{"compound": "rhombohedral Ru₂CoNiAl₄", "space_group": "R3̄m", "system": "Mn_Ru defect, 1 in every 8 substituted", "method": "PW91", "density of states N(E) averaged over approximately EF ± 0.4 eV [states/eV per atom]": 0.329, "cell spin magnetic moment [Bohr magnetons]": 0.000, "largest local spin magnetic moment μ_spin [Bohr magnetons]": 0.000}
{"compound": "hexagonal ZrMoN₂", "space_group": "P6̄m2", "method": "r²SCAN+D3(BJ)", "density of states N(E) averaged over approximately EF ± 0.4 eV [states/eV per atom]": 0.403}
{"compound": "Au2Ag3Pd3In2", "space_group": "Pm", "method": "DFT (PBE)", "density of states N(E) averaged over approximately EF ± 0.4 eV [states/eV per atom]": 0.322}
{"compound": "LuPd3", "space_group": "Pm-3m", "system": "Ti substituting for Lu, 12.5% Ti", "method": "optB88-vdW", "remark": "doubtful", "density of states N(E) averaged over approximately EF ± 0.4 eV [states/eV per atom]": 0.429}
{"compound": "HfRuP", "space_group": "P31m", "system": "neutral P vacancy (next to 6 Hf and 3 Ru), 27-atom cell", "method": "DFT (PBEsol)", "density of states N(E) averaged over approximately EF ± 0.4 eV [states/eV per atom]": 0.486}
{"compound": "silver subfluoride (Ag2F)", "space_group": "P-3m1", "method": "rev-vdW-DF2", "density of states N(E) averaged over approximately EF ± 0.4 eV [states/eV per atom]": 0.125}
{"compound": "antifluorite Mg2Sn", "space_group": "Fm-3m", "system": "neutral Sn-on-Mg antisite, 24-atom cell", "method": "DFT (PBEsol)", "density of states N(E) averaged over approximately EF ± 0.4 eV [states/eV per atom]": 0.161}
{"compound": "MnP-type platinum silicide", "method": "DFT (PBE)", "density of states N(E) averaged over approximately EF ± 0.4 eV [states/eV per atom]": 0.252}
{"compound": "Ni2B", "space_group": "I4/mcm", "system": "Co substituting for Ni, 25% Co", "method": "DFT (PBEsol)", "density of states N(E) averaged over approximately EF ± 0.4 eV [states/eV per atom]": 0.780, "spin polarisation of the electronic states near the Fermi level [%]": -14.93, "cell spin magnetic moment [Bohr magnetons]": 0.689, "largest local spin magnetic moment μ_spin [Bohr magnetons]": 0.538}
{"compound": "Sr3CdFe2O6", "space_group": "C2/m", "method": "DFT (PBE)", "density of states N(E) averaged over approximately EF ± 0.4 eV [states/eV per atom]": 0.332, "spin polarisation of the electronic states near the Fermi level [%]": -53.95, "largest local spin magnetic moment μ_spin [Bohr magnetons]": 2.995}
{"compound": "BaIn4Si3", "space_group": "P4/mmm", "method": "PBE+SOC", "density of states N(E) averaged over approximately EF ± 0.4 eV [states/eV per atom]": 0.491}
{"compound": "monoclinic GeC (germanium carbide)", "space_group": "C2", "system": "Ga_Ge defect (site 1 of 3), 1 in every 15 substituted", "method": "DFT (r2SCAN)", "density of states N(E) averaged over approximately EF ± 0.4 eV [states/eV per atom]": 0.236}
{"compound": "orthorhombic osmium diboride", "method": "DFT (PBE)", "density of states N(E) averaged over approximately EF ± 0.4 eV [states/eV per atom]": 0.220}
{"compound": "monoclinic TaNbN₂", "space_group": "Pm", "method": "DFT (PBE)", "density of states N(E) averaged over approximately EF ± 0.4 eV [states/eV per atom]": 0.130}
{"compound": "orthorhombic Fe₃CoB₄", "space_group": "Amm2", "system": "V_Fe[0] defect (site 1 of 2), 24-atom host supercell", "method": "DFT (PBEsol)", "density of states N(E) averaged over approximately EF ± 0.4 eV [states/eV per atom]": 0.673, "spin polarisation of the electronic states near the Fermi level [%]": -29.34, "cell spin magnetic moment [Bohr magnetons]": 6.59, "largest local spin magnetic moment μ_spin [Bohr magnetons]": 1.008}
{"compound": "orthorhombic HfVO₄", "space_group": "Cmmm", "system": "Hf_V[0] defect, 24-atom host supercell", "method": "DFT (PBEsol)", "remark": "doubtful", "density of states N(E) averaged over approximately EF ± 0.4 eV [states/eV per atom]": 0.358, "spin polarisation of the electronic states near the Fermi level [%]": 98.25}
{"compound": "hP12-WB2", "space_group": "P63/mmc", "system": "Ta substituting for W, 25% Ta", "method": "DFT (PBEsol)", "remark": "doubtful: the average over energy may be far from the value at the Fermi level itself, and can even change the other way", "density of states N(E) averaged over approximately EF ± 0.4 eV [states/eV per atom]": 0.265}
{"compound": "TaMoS2Se2", "space_group": "P3m1", "system": "As substituting for S (next to 3 Ta), 1 in 8", "method": "PBE+D3(BJ)", "density of states N(E) averaged over approximately EF ± 0.4 eV [states/eV per atom]": 0.377}
{"compound": "rock-salt lanthanum monosulfide", "method": "revTPSS", "density of states N(E) averaged over approximately EF ± 0.4 eV [states/eV per atom]": 0.527}
{"compound": "monoclinic HfZr₂N₃", "space_group": "Cm", "method": "r²SCAN+D3(BJ)-ATM", "density of states N(E) averaged over approximately EF ± 0.4 eV [states/eV per atom]": 0.245}
{"compound": "monoclinic RuCoIrNiSi₈", "space_group": "P2/m", "method": "vdW-DF-cx", "density of states N(E) averaged over approximately EF ± 0.4 eV [states/eV per atom]": 0.356}
{"compound": "tetragonal AlIn", "space_group": "P4/mmm", "method": "DFT (PBEsol)", "density of states N(E) averaged over approximately EF ± 0.4 eV [states/eV per atom]": 0.444}
{"compound": "hexagonal Nb₃VN₄", "space_group": "P6̄m2", "system": "C_N defect (next to 6 Nb), 25% C doping", "method": "DFT (PBEsol)", "density of states N(E) averaged over approximately EF ± 0.4 eV [states/eV per atom]": 0.368}
{"compound": "B2 TiFe", "method": "DFT (r2SCAN)", "density of states N(E) averaged over approximately EF ± 0.4 eV [states/eV per atom]": 0.264}